Formula	Symmetry	Case	Functional	Remark	Common logarithm of the equilibrium pair formation constant at 100 °C (pairs over the product of unbound solutes, each normalised per host atom, at infinite dilution)	Common logarithm of the equilibrium pair formation constant at 400 °C (pairs over the product of unbound solutes, each normalised per host atom, at infinite dilution)
Cu	Fm-3m	Cl-P pair (Cl on Cu's site and P on Cu's site), 108-site supercell	PBEsol on rescaled r2SCAN geometries	not checked against measurements; the two sharing one site, which wasn't tried, may be lower; only an order of magnitude, with no vibrational entropy	3.3	2.4